1. orthorhombic Ag5BiSe4 (No. 71), hole carriers: HSE06 + SOC thermoelectric power at 300 K and a carrier density of 1e+18 cm⁻³ 557 μV K⁻¹, thermoelectric power at 300 K and a carrier density of 1e+19 cm⁻³ 360 μV K⁻¹, thermoelectric power at 300 K and a carrier density of 1e+20 cm⁻³ 171 μV K⁻¹, thermoelectric power at 300 K and a carrier density of 1e+21 cm⁻³ 28 μV K⁻¹